Simulation summary

Formula & Space group & Functional & Directionally averaged hole effective mass (harmonic mean) [mₑ] & VRH shear modulus G [GPa] & Polycrystalline Young's modulus (Hill) [GPa] & Excess enthalpy over a mechanical mixture of I-42m MgCu2I4 and I-42m MgAg2I4 [meV atom⁻¹] & ν_VRH & v_L (polycrystal) [km s⁻¹] \\
\hline
AgCuI4Mg & I-4, #82 & r²SCAN & 0.945 & 7.58 & 19.78 & -0.366 & 0.305 & 2.387 \\